DFT results

crystal  system  method  remark  infrared intensity (per cell, summed over both in-plane directions) [km/mol]
β-Si3N4(0001) with 6.0 NH2 and 6.0 NH per nm²  band of the bend of NH bonded to two Si (the higher in wavenumber of 2 such; 2 modes per cell) at the reacting site before the step N-H* + MoF6 → N-MoF5* + HF, 1.5 nm² cell  GGA-PBEsol  not checked against measurements; other bonds also changed, which the equation doesn't show; rough, from few k-points  480